[r²SCAN-D4//ωB97X-D3(BJ)] the gas-phase ion-pair formation e⁻ + Si(vinyl)F3 → SiF3⁻ + C2H3⁺ + e⁻ (remark: not checked against measurements): thermodynamic energy threshold E_thr at 0 K = 10.89 eV
[RPBE] platinum cluster (n = 4) on a bare theta-phase TaN(0001) substrate with an tantalum-terminated surface, lowest-lying isomer found, unreacted with the support (remark: the same calculation in r2SCAN+rVV10 missed its lab check): cluster binding energy per atom vs. separated adatoms on the surface (positive = bound) = -0.11 eV, detachment energy of one atom to an isolated adatom = -0.12 eV, formation energy per atom with respect to bulk metal = -1.55 eV, binding energy per atom relative to free atoms (positive = bound) = 6.38 eV, energy required to break up into separate 2- and 2-atom clusters on the surface = 0.02 eV
[HSE06 on r²SCAN geometries] amorphous In-Ga-Zn oxide (In:Ga:Zn = 1:3:2), Zn atom (bonded to 4 O; 3.38 Å from the defect) at an O vacancy holding one H (charge +1; as H on metal; the missing O was bonded to 1 In and 2 Ga; nearest metals Ga at 1.9 Å, Ga at 1.9 Å, In at 2.7 Å, Zn at 3.4 Å and In at 3.5 Å) (remark: such values missed their lab check; a learned potential made the glass): electric quadrupole interaction constant C_Q(⁶⁷Zn) = 18.0 MHz
[RPBE//rev-vdW-DF2] Ti(NH2)Br(ad) → Ti(HBr)(NH)(ad) on TiN(100) (N/Ti-terminated) (remark: this method puts whole depositions too far uphill): ΔE_rxn (species adsorbed separately) = 2.76 eV
[RPBE on r²SCAN geometries] substitutional Nb on the W site in amorphous W2N, averaged over sites (remark: not checked against measurements; a learned potential made the glass): energy of substitution with Nb and W chemical potentials taken from the bulk elements = -0.58 eV
[r²SCAN ΔSCF] ZB indium monophosphide, indium self-interstitial (In(i)), charge +3, atom: P with 5 In at 2.58 to 2.71 Å, 2.6 Å from the defect (remark: such values missed their lab check, which had only other elements; one k-point can split like atoms by about 0.3 eV): change in phosphorus 2p binding energy from its perfect-crystal value = 1.01 eV, P 2p initial-state CLS vs. defect-free bulk = 1.11 eV, ΔEB(P 2p) due to final-state effects (vs. the pristine host) = -0.10 eV
[GGA-PBEsol] TiSi2 (Cmcm), off-center Cl on Ti's site (remark: not checked against measurements): formation energy above that of the most favorable Cl site, at the Ti-rich extreme where the formation energy of a native defect falls to zero = 3.69 eV, formation energy above that of the most favorable Cl site, at the Si-rich extreme where the formation energy of a native defect falls to zero = 0.00 eV, formation energy relative to the most stable Cl site, at the midpoint of the chemical potential range = 1.80 eV
[r²SCAN+rVV10] α-cristobalite SiO2(101) surface with 4.9 NH2/nm², band of the rock of CH3 bonded to N (mixed with the rock of CH3 bonded to C; the higher in wavenumber of 2 such; 2 modes per cell) at the reacting site after the step N-H* + Hf(NEtMe)4 → N-Hf(NEtMe)3* + HNEtMe, computational cell 1.6 nm² in area (remark: such values missed their lab check in r2SCAN+rVV10; one of several forms of this termination; the product may have lower forms): minimum harmonic wavenumber among the band's modes = 1227 cm⁻¹, position of the band's highest-lying mode in the harmonic approximation = 1236 cm⁻¹
[r²SCAN-D4//ωB97X-D3(BJ)] gas-phase dissociation GeMe(OMe)2 → Ge(OMe)2 + CH3 (remark: not checked against measurements): bond dissociation energy at 0 K = 0.96 eV
[r²SCAN+rVV10] pristine W(110), tetrakis(dimethylamido)hafnium adsorbed on a full inhibitor layer of pyridine (bound by pyridine → C5H4N* + ½ H2; 4.7 per nm²), 1.48 nm² of surface per supercell (remark: not checked against measurements): molecular adsorption energy (negative if bound) = -0.69 eV
[r²SCAN with half a core hole] InGaZnO4 (amorphous, low density, 4.75 g/cm³), O atom (neighbours Zn at 2.05 Å (which has 4 O), In at 2.17 Å (5 O), In at 2.19 Å (3 O), In at 2.30 Å (6 O); 2.94 Å from the defect) at an O vacancy (charge 0; the missing O was bonded to 2 In and 1 Zn; nearest metals In at 1.8 Å, Zn at 2.2 Å, In at 2.5 Å, Ga at 3.3 Å and In at 3.6 Å), smeared by 1 eV, energy axis anchored to the peak position measured for ZnO (remark: such values missed their lab check; a learned potential made the glass; includes a lasting rearrangement of the glass): oxygen K-edge photoabsorption onset (defined by σ reaching 0.25 Mb) = 530.81 eV, centre of gravity of the oxygen K-edge X-ray absorption spectrum over 528–548 eV = 538.13 eV, O K-edge XAS peak position (1st of 4 peaks) = 533.5 eV, O K-edge XAS peak position (peak 2 of 4) = 535.5 eV, O K-edge XANES peak position (peak 3 of 4) = 538.6 eV, O K-edge XANES peak energy (peak 4 of 4) = 540.9 eV
[r²SCAN+rVV10//rev-vdW-DF2] N2 adsorbed on the (0001) face of ruthenium with an existing adlayer of 1.9 EtCp/nm², slab area 1.59 × 10⁻¹⁴ cm² per cell (remark: the same calculation in rev-vdW-DF2 missed its lab check on clean surfaces): E_ads (negative if bound) = -0.94 eV
[PBE0-D4//rev-vdW-DF2] solid C8H18Si2 (SMILES C[Si](C)(C)C#C[Si](C)(C)C), molecular solid, space group: P21/c, formula units per primitive cell: 2 (remark: the same calculation in rev-vdW-DF2 missed its lab check on differences between like compounds): magnitude of the static lattice energy (vibrations neglected) = 76.3 kJ/mol, sublimation enthalpy ΔH_sub at 298 K = 70.4 kJ/mol, D4 dispersion correction to the static sublimation energy = 82.5 kJ/mol
[RPBE on rescaled r²SCAN geometries] dipalladium silicide (Pd2Si) (P-62m), free-standing (10-10) nanofilm (thickness 1.12 nm), 14-atomic-layer slab, Pd-terminated on both sides, unrelaxed spacing of 0.34 Å to the subsurface Si layer (remark: not checked against measurements): energy per atom relative to the bulk crystal at 0 K = 0.189 eV atom⁻¹, excess energy normalized by the nominal surface area at 0 K = 1.17 J/m2
[ωB97M-V without VV10//ωB97X-D3(BJ)] gaseous CF3C≡CF, name: tetrafluoropropyne: total dipole moment = 1.79 D, rotationally averaged electronic polarisability in the static limit = 5.77 Å^3
[r²SCAN on HSE06 geometries] 4H-carborundum (P63mc), hydrogen interstitial defect paired with antisite silicon on the carbon sublattice (H(i)–Si(C)), 4H polytype, charge 0, spin 1/2, on the hexagonal site of C, about Cs symmetry, nucleus: Si with 3 C at 1.85 to 1.88 Å and 1 Si at 2.19 Å, 3.81 Å from the atom with the most spin (remark: this charge is never the stable one): net spin within the atom's Voronoi cell = 0.138 electrons